Computed values

Compound  Symmetry  System  Theory  Result
CuNi3O4  Pm-3m, #221  -  r2SCAN meta-GGA  density 6.96 g/cm³; energy above competing phases 46 meV/atom; cohesive energy 4.67 eV/atom
Pb7Th3Si6O25  P1, #1  -  HSE06 hybrid DFT  computed least direct gap 4.29 eV
MnB2O4  C2/c, #15  start: r²SCAN  spin-polarised G₀W₀@r2SCAN  margin from the conduction edge up to the lowest empty d level by G0W0 from r2SCAN 0.00 eV
BePdF6  P-1, #2  -  HSE06 hybrid DFT  computed band gap 3.6 eV